HISS predicts that an O vacancy with added N near the SiO₂/Si(001) interface (model 3) (0.4 Å into the amorphous SiO2 from interface 1) (remark: one site in one model; the defect moves or rebonds away from this site; its rebonding leaves an atom further out short of a bond; not checked against measurements) has a detachment energy of nitrogen as a free atom, with the charge state staying at 0 of 6.24 eV and a binding energy referenced to a single N atom in vacuum (n-type limit with EF at the Si CBM, positive for exothermic binding) of 6.24 eV.

r²SCAN gives interstitial H next to interstitial H in HfO2 (Pca21) (charge -2, C1 symmetry, atom: the defect's H with the shorter distance to its nearest Hf, with 3 Hf, 4 O and 1 H as neighbours) a maximum eigenvalue of the atom's 3×3 on-site Hessian block (all other atoms frozen) of 10.5 eV/Å², an intermediate principal value of the onsite force-constant tensor Φii (all other atoms clamped) of 6.16 eV/Å², a self-force constant along the softest principal axis with the rest of the lattice frozen of 3.13 eV/Å² and a decrease in harmonic zero-point energy on replacing hydrogen with deuterium of 70 meV.